Compound  Symmetry  observed  Functional  Result
tetragonal Sr2NiWO6  -  Sr2NiWO6 (tetragonal double perovskite, I4/m): density = 6.97 g/cm³ (powder, nanostructure, 292 K, X-ray density, nanocrystalline, 49 nm crystallites, XRD Rietveld refinement)  r2SCAN meta-GGA  density 6.99 g/cm³; ΔE vs. competing phases -35 meV atom⁻¹
VNiAl  P4mm  -  r2SCAN meta-GGA  density 5.97 g/cm³; ΔE vs. competing phases 96 meV atom⁻¹; cohesive energy (E_coh) 4.68 eV per atom; total DOS at the Fermi energy 0.46 per eV per atom
perovskite NdScO3  -  density = 6.122 g/cm³ (perovskite, from unit-cell volume)  r2SCAN meta-GGA  density 6.07 g/cm³; ΔE vs. competing phases -47 meV atom⁻¹
MgZn2Te3  Cc  -  r2SCAN+rVV10  density 4.99 g/cm³; ΔE vs. competing phases 15 meV atom⁻¹; cohesive energy (E_coh) 2.80 eV per atom
AgCrSe2  R3m  -  r2SCAN meta-GGA  density 6.23 g/cm³; ΔE vs. competing phases -10 meV atom⁻¹; cohesive energy (E_coh) 3.43 eV per atom
Sm3Mg2Al  P-3m1  -  r2SCAN meta-GGA  density 5.39 g/cm³; total DOS at the Fermi energy 0.97 per eV per atom
CuFeO3  P212121  -  r2SCAN+U+rVV10  density 5.48 g/cm³; ΔE vs. competing phases 157 meV atom⁻¹
LiNb6Cl19  Pmma  -  r2SCAN+rVV10  density 3.38 g/cm³; ΔE vs. competing phases -16 meV atom⁻¹; cohesive energy (E_coh) 4.28 eV per atom
MgZnTe2  Pmn21  -  r2SCAN+rVV10  density 4.67 g/cm³; ΔE vs. competing phases 15 meV atom⁻¹; cohesive energy (E_coh) 2.89 eV per atom
CaRh3B2  P6/mmm  -  r2SCAN meta-GGA  density 7.88 g/cm³; ΔE vs. competing phases -10 meV atom⁻¹; cohesive energy (E_coh) 5.82 eV per atom; total DOS at the Fermi energy 0.18 per eV per atom
Sc2OsAu  Fm-3m  -  r2SCAN meta-GGA  density 11.20 g/cm³; ΔE vs. competing phases 98 meV atom⁻¹; cohesive energy (E_coh) 5.53 eV per atom; total DOS at the Fermi energy 0.56 per eV per atom
ZrMnB4  Pbam  -  r2SCAN meta-GGA  density 5.86 g/cm³; ΔE vs. competing phases -1 meV atom⁻¹; cohesive energy (E_coh) 6.32 eV per atom; total DOS at the Fermi energy 0.25 per eV per atom
Sc3OsC4  Immm  -  r2SCAN meta-GGA  density 6.72 g/cm³; ΔE vs. competing phases 1 meV atom⁻¹; cohesive energy (E_coh) 6.87 eV per atom; total DOS at the Fermi energy 0.28 per eV per atom
Tm5Co2Ag  I4/mcm  -  r2SCAN meta-GGA  density 10.04 g/cm³; ΔE vs. competing phases 27 meV atom⁻¹; total DOS at the Fermi energy 0.68 per eV per atom
LiMnAlF6  P321  LiMnAlF6 (trigonal): density = 3.45 g/cm³ (X-ray density)  r2SCAN+rVV10  density 3.53 g/cm³; ΔE vs. competing phases -17 meV atom⁻¹; cohesive energy (E_coh) 5.00 eV per atom
BiAlS3  P21/m  -  r2SCAN+rVV10  density 4.38 g/cm³; ΔE vs. competing phases 67 meV atom⁻¹; cohesive energy (E_coh) 3.88 eV per atom
Co3Ru  P-6m2  -  r2SCAN meta-GGA  density 9.97 g/cm³; ΔE vs. competing phases 150 meV atom⁻¹; cohesive energy (E_coh) 4.97 eV per atom; total DOS at the Fermi energy 0.63 per eV per atom
TiNiH3  Cmcm  -  r2SCAN meta-GGA  density 5.35 g/cm³; ΔE vs. competing phases -11 meV atom⁻¹; cohesive energy (E_coh) 3.62 eV per atom; total DOS at the Fermi energy 0.32 per eV per atom
CrTiTe4  C2/m  -  r2SCAN meta-GGA  density 6.05 g/cm³; ΔE vs. competing phases 16 meV atom⁻¹; cohesive energy (E_coh) 3.46 eV per atom; total DOS at the Fermi energy 0.36 per eV per atom
chalcopyrite CdGeAs2  I-42d  density = 5.6 g/cm³ (crystalline state)  r2SCAN+rVV10  density 5.58 g/cm³; ΔE vs. competing phases -15 meV atom⁻¹; cohesive energy (E_coh) 3.01 eV per atom
In3Te2  R-3m  -  r2SCAN+rVV10  density 6.57 g/cm³; ΔE vs. competing phases 15 meV atom⁻¹; cohesive energy (E_coh) 2.91 eV per atom; total DOS at the Fermi energy 0.34 per eV per atom
Cu3BS4  I-42m  -  r2SCAN meta-GGA  density 4.37 g/cm³; ΔE vs. competing phases -18 meV atom⁻¹; cohesive energy (E_coh) 4.11 eV per atom; total DOS at the Fermi energy 0.59 per eV per atom
TlPbSe2  Pmmn  -  r2SCAN+rVV10  density 8.46 g/cm³; ΔE vs. competing phases 34 meV atom⁻¹; cohesive energy (E_coh) 3.20 eV per atom; total DOS at the Fermi energy 0.39 per eV per atom
Cs2PbO2  P-1  -  r2SCAN+rVV10  density 6.04 g/cm³; ΔE vs. competing phases -15 meV atom⁻¹; cohesive energy (E_coh) 3.48 eV per atom